La4Au3Ge (Pmm2) was studied in HSE06, where its enthalpy of formation equals -0.84 eV atom⁻¹.

Within PET-OMat-S (machine-learned potential), Ni2Pd2TiHf2Sb4 (Pm, monoclinic) is found to have an enthalpy of formation of -0.52 eV atom⁻¹.

In7NP6 (R3m, rhombohedral) was studied in PBEsol, where its enthalpy of formation equals -0.10 eV atom⁻¹.

Within MS0, Cu2SrGeO4 (P3221, trigonal) is found to have an enthalpy of formation of -1.62 eV atom⁻¹.

Within GAM, Al5P2AsSb2 (R3m, rhombohedral) (remark: doubtful: it includes the strain energy of another functional's geometry) is found to have an enthalpy of formation of 0.27 eV atom⁻¹.

Within HSE06, 9R-BaGeO3 (R-3m) is found to have an enthalpy of formation of -2.25 eV atom⁻¹.

Within vdW-DF2, ordered SrTe0.8Se0.2 (C2/m, monoclinic) (remark: doubtful: it includes the strain energy of another functional's geometry) is found to have an enthalpy of formation of -2.02 eV atom⁻¹.

Within PET-OMat-S (machine-learned potential), Sn4Cu2Pd (R-3m, rhombohedral) is found to have an enthalpy of formation of -0.14 eV atom⁻¹.